thermal ALD of Rh on Rh(111) from [RhCl(PF3)2]2, then (CH3)3CNH2, doses: 10 Pa for 2 s then 100 Pa for 10 s, with 5 s purges; a mean-field microkinetic model on r²SCAN+rVV10//rev-vdW-DF2 (worse than guessing on published processes) (remark: this model missed its lab check; the slab's lower magnetic state isn't used; unlimited, CVD-like growth from an endless supply of gas); net per-cycle Rh growth at 400 °C: 0.19 atoms/nm²